1. orthorhombic cesium zinc scandium selenide CsZnScSe₃ (Cmcm): DFT-r2SCAN (remark: or more) electron mass in the heaviest direction 50 mₑ
2. tetragonal barium hafnium nitride BaHfN₂ (P4/nmm): r²SCAN+rVV10 (remark: or more) electron mass in the heaviest direction 50 mₑ
3. dolomite-type barium titanium borate (R3̄): DFT-r2SCAN (remark: or more) electron mass in the heaviest direction 50 mₑ
4. orthorhombic potassium palladium oxide K₂PdO₂ (Immm): r²SCAN+rVV10 (remark: or more) electron mass in the heaviest direction 50 mₑ, hole mass in the heaviest direction 50 mₑ
5. monoclinic lanthanum gallium iodide LaGa₂I₅ (P2₁/m): r²SCAN+rVV10 (remark: or more) electron mass in the heaviest direction 50 mₑ, hole mass in the heaviest direction 50 mₑ
6. rhombohedral HgSi₂O₄ (R3̄m): DFT-r2SCAN (remark: or more) electron mass in the heaviest direction 50 mₑ
7. tetragonal cesium silver gold chloride Cs₂AgAuCl₆ (I4/mmm): DFT-r2SCAN (remark: or more) electron mass in the heaviest direction 50 mₑ, greatest mass of either carrier in any direction 50 mₑ
8. orthorhombic scandium oxide chloride (Pmmn): r²SCAN+rVV10 (remark: or more) electron mass in the heaviest direction 50 mₑ